DFT results

Crystal & Case & Functional & Remark & Directionally averaged hole effective mass (harmonic mean) [m₀] \\
\hline
alpha-trisilicon tetranitride & (112̄0) in-plane biaxial strain of +3% & PBE & doubtful & 1.512 \\